| Compound | Symmetry | System | Functional | Remark | Result |
|---|---|---|---|---|---|
| BaAg₂SnSe₄ | I222 | hole transport | HSE06 + SOC | - | Seebeck coefficient at room temperature and a carrier concentration of 1e+18 cm⁻³ 368 μV/K; Seebeck coefficient at room temperature and a carrier concentration of 1e+19 cm⁻³ 181 μV/K; Seebeck coefficient at room temperature and a carrier concentration of 1e+20 cm⁻³ 54 μV/K |
| CuAu-ordered Ga2AsP | P-4m2 | electrons | HSE06 + SOC | - | Seebeck coefficient at 900 K and a carrier concentration of 1e+18 cm⁻³ -650 μV/K; Seebeck coefficient at 900 K and a carrier concentration of 1e+19 cm⁻³ -455 μV/K; Seebeck coefficient at 900 K and a carrier concentration of 1e+20 cm⁻³ -276 μV/K; Seebeck coefficient at 900 K and a carrier concentration of 1e+21 cm⁻³ -130 μV/K |
| SiO2 | P6222 | holes | HSE06 + SOC | - | maximum S²σ/τ at room temperature 31 ×10¹⁰ W/(m K² s); maximum S²σ/τ at 600 K 42 ×10¹⁰ W/(m K² s); maximum S²σ/τ at 900 K 45 ×10¹⁰ W/(m K² s) |
| Mg14CoVO16 | P4/mmm | at 600 K | r2SCAN+U | - | cubic anharmonicity of the forces at classical thermal amplitudes as a percentage of the harmonic term 18; percentage contribution of four-phonon processes to the scattering of heat-carrying phonons 10 |
| Ag₂SnGeS₄ | Pmn2₁ | at T = 300 K | r²SCAN | - | phonon frequency below which 50% of the heat is carried for a grain size of 100 nm 25 cm-1; phonon frequency below which 90% of the heat is carried for a grain size of 100 nm 127 cm-1 |
| ScIn(AsO₄)₂ | I4̄m2 | - | r²SCAN | - | highest LO frequency of the IR-active modes 938 cm-1 |
| AuTeI | P2₁/c | hole transport | r2SCAN + SOC | The undoped crystal's own electrons and holes change the coefficient by 10 μV/K or more up to 10¹⁸ per cm³ at 600 K and up to 10¹⁹ at 900 K, and the second set's often at heavier doping and lower temperature too. Those values hang on the gap, and on giving electrons and holes the same relaxation time. r2SCAN usually makes a gap too narrow. HSE06 gives these bands a gap of 1.15 eV | maximum S²σ/τ at room temperature 7.5 ×10¹⁰ W/(m K² s); maximum S²σ/τ at 600 K 18 ×10¹⁰ W/(m K² s); maximum S²σ/τ at 900 K 23 ×10¹⁰ W/(m K² s) |
| MgPd₆Bi | P4/mmm | - | PBEsol + SOC | - | ωp 3.5 eV; rms Fermi velocity 0.33 ×10⁶ m/s; electronic density of states N(EF) for both spin directions 0.69 per eV per atom; electron–phonon mass-enhancement parameter λ 0.31; electron–phonon transport coupling constant λtr 0.32; energy below which phonons contribute 50% of the transport coupling constant λtr 11 meV |
| BiCu₂F₆ | C2/m | - | r²SCAN | - | Bi-projected mean phonon frequency 94 cm-1; Cu-projected mean phonon frequency 158 cm-1; F-projected mean phonon frequency 233 cm-1 |
| monoclinic KYW | - | hole transport | r2SCAN + SOC | The holes are so heavy that they may hop rather than move in bands, which the calculation assumes | Seebeck coefficient at 600 K and a carrier concentration of 1e+18 cm⁻³ 804 μV/K; Seebeck coefficient at 600 K and a carrier concentration of 1e+19 cm⁻³ 606 μV/K; Seebeck coefficient at 600 K and a carrier concentration of 1e+20 cm⁻³ 407 μV/K; Seebeck coefficient at 600 K and a carrier concentration of 1e+21 cm⁻³ 210 μV/K |
| BeCdGe2As4 | I-4 | at 300 K | r²SCAN | - | lattice thermal conductivity κL in the a direction 15 W/(m·K); phonon thermal conductivity along b 15 W/(m·K); κL,c 12 W/(m·K) |
| β-gallium monosulfide | - | hole transport | PBEsol on HSE06 bands | - | DOS effective mass including valley degeneracy at room temperature 1.1 mₑ; 300 K effective density of states of the band 3.1 ×10¹⁹ per cm³; modelled thermopower at room temperature for a carrier density of 1 × 10¹⁸ cm⁻³ 450 μV/K; modelled peak thermoelectric power factor at room temperature 7.2 μW/(cm K²); electronic part of the relative permittivity (εel) 5.90; static dielectric constant 8.1 |
| AgAsSeO₆ | P312 | hole transport | HSE06 + SOC | - | Seebeck coefficient at room temperature and a carrier concentration of 1e+18 cm⁻³ 743 μV/K; Seebeck coefficient at room temperature and a carrier concentration of 1e+19 cm⁻³ 544 μV/K; Seebeck coefficient at room temperature and a carrier concentration of 1e+20 cm⁻³ 348 μV/K; Seebeck coefficient at room temperature and a carrier concentration of 1e+21 cm⁻³ 160 μV/K |
| Ca₂BiScO₆ | P2₁/c | hole transport | r2SCAN + SOC | - | Seebeck coefficient at 900 K and a carrier concentration of 1e+18 cm⁻³ 887 μV/K; Seebeck coefficient at 900 K and a carrier concentration of 1e+19 cm⁻³ 689 μV/K; Seebeck coefficient at 900 K and a carrier concentration of 1e+20 cm⁻³ 490 μV/K; Seebeck coefficient at 900 K and a carrier concentration of 1e+21 cm⁻³ 294 μV/K |
| Y₂CF₂ | P3̄m1 | - | r²SCAN | - | E_above_hull 0.0 meV per atom; cohesive energy of the solid 6.23 eV atom⁻¹; calculated density 5.15 g/cm^3 |
| spinel CuAl₅S₈ | - | - | r²SCAN | - | largest electro-optic tensor element rij 0.52 pm/V; largest product of the cubed refractive index and the Pockels coefficient 7.93 pm/V; maximum n³r/ε with ε along the applied field 0.75 pm/V; index of refraction 2.474 |
| BaMgSiS₄ | P2₁/m | - | r²SCAN | - | electronic part of the relative permittivity (εel) 4.56; ionic dielectric constant 9.84; index of refraction 2.14; birefringence magnitude 0.057; R (below Eg) 0.131; electronic contribution to the polarizability 21.6 Å³ per formula unit |
| BaPd₄B | Pnma | - | r²SCAN | - | bulk resistivity at room temperature 25.0 μΩ cm |
| perovskite gadolinium nickelate | Pnma | O(1s) photoemission peak | r2SCAN+U | - | binding energy relative to the Fermi level 527.84 eV |
| Ba₂SrSc₂O₆ | I4/mmm | hole transport | r2SCAN + SOC | - | Seebeck coefficient at room temperature and a carrier concentration of 1e+18 cm⁻³ 564 μV/K; Seebeck coefficient at room temperature and a carrier concentration of 1e+19 cm⁻³ 366 μV/K; Seebeck coefficient at room temperature and a carrier concentration of 1e+20 cm⁻³ 169 μV/K; Seebeck coefficient at room temperature and a carrier concentration of 1e+21 cm⁻³ 52 μV/K |
| ordered Cd₀.₅Zn₀.₅Te | Cm | at T = 300 K | r2SCAN+rVV10 | - | cubic anharmonicity of the forces at classical thermal amplitudes as a percentage of the harmonic term 23; percentage contribution of four-phonon processes to the scattering of heat-carrying phonons 24; percentage contribution of tunneling to thermal conductivity 2 |
| TiMnIrGe | F4̄3m | - | r²SCAN | - | largest thickness-shear coupling k² 0.5 %; maximum e31,f 0.62 C/m2; maximum energy harvesting figure of merit 0.84 GPa |
| Bi₂S₃ (bismuth trisulfide) | C2/m | negative charge carriers (e⁻) | HSE06 + SOC | - | Seebeck coefficient at 600 K and a carrier concentration of 1e+18 cm⁻³ -430 μV/K; Seebeck coefficient at 600 K and a carrier concentration of 1e+19 cm⁻³ -245 μV/K; Seebeck coefficient at 600 K and a carrier concentration of 1e+20 cm⁻³ -97 μV/K |
| zinc orthosilicate-III | Pnma | hole transport | HSE06 + SOC | - | Seebeck coefficient at 600 K and a carrier concentration of 1e+18 cm⁻³ 744 μV/K; Seebeck coefficient at 600 K and a carrier concentration of 1e+19 cm⁻³ 546 μV/K; Seebeck coefficient at 600 K and a carrier concentration of 1e+20 cm⁻³ 351 μV/K; Seebeck coefficient at 600 K and a carrier concentration of 1e+21 cm⁻³ 177 μV/K |